SiH4 adsorbed on Si-terminated CoSi2(111) precovered with 0.7 iPr-dad per nm², 1.49 nm² cell, iPr-dad: 1,4-diisopropyl-1,4-diazabutadiene by rev-vdW-DF2 => longest Si-H bond length in the adsorbate 1.50 angstrom
Si2H6 on the Ni-terminated (100) surface of δ-Ni2Si (axes b < a < c) bearing 13.4 Si atoms per nm², slab area 1.05 × 10⁻¹⁴ cm² per cell by rev-vdW-DF2 => longest Si-H bond length in the adsorbate 1.50 angstrom, d_Si–Si of the adsorbed species 2.35 angstrom
Si2H6 adsorbed on Si-terminated NbSi2(10-12) precovered with 9.1 Cl per nm², 1.53 nm² cell by rev-vdW-DF2 (remark: the surface itself rearranges; the layer rearranges into a lower form than its reference; an adsorbed state may be short-lived; it may split as it lands; the layer has a lower arrangement that the search missed; the search may have missed a lower arrangement of the layer; may include a further rebuilding of the surface) => longest Si-H bond length in the adsorbate 1.50 angstrom, d_Si–Si of the adsorbed species 2.35 angstrom
Si3H8 adsorbed on Si-terminated PtSi(011) (axes b < a < c) precovered with 3.8 CH3 per nm², slab area 1.58 × 10⁻¹⁴ cm² per cell by rev-vdW-DF2 => longest Si-H bond length in the adsorbate 1.50 angstrom, d_Si–Si of the adsorbed species 2.35 angstrom